Simulation summary

At the ωB97X-D3(BJ) level, the gas-phase oxygen transfer Ru(chd)(CO)2 + N2O → RuO(chd)(CO)2 + N2 (chd: 1,3-cyclohexadiene) shows a Hirshfeld charge on the Ru in the first reactant of 0.30 e, a N-O distance (reacting bond in the second reactant) of 1.18 Å, a N-O Mayer bond order (reacting bond in the second reactant) of 1.74 and a Hirshfeld charge on the N at the reaction site in the second reactant of 0.22 e. At the ωB97X-D3(BJ) level, the gas-phase oxidative addition Ru(C2H5)Cp(CO) + Si2H6 → Ru(C2H5)(SiH3)2Cp(CO) shows a Hirshfeld charge on the Ru in the first reactant of 0.29 e, a Si-Si distance (reacting bond in the second reactant) of 2.33 Å, a Si-Si Mayer bond order (reacting bond in the second reactant) of 0.95 and a Hirshfeld charge on the Si at the reaction site in the second reactant of 0.2 e. At the ωB97X-D3(BJ) level, the vapor-phase conversion of RuCl2(CO)2 into RuHCl3(CO)2 via HCl oxidative addition shows a Hirshfeld charge on the Ru in the first reactant of 0.47 e, a Cl-H distance (reacting bond in the second reactant) of 1.28 Å, a Cl-H Mayer bond order (reacting bond in the second reactant) of 0.99 and a Hirshfeld charge on the Cl in the second reactant of -0.13 e.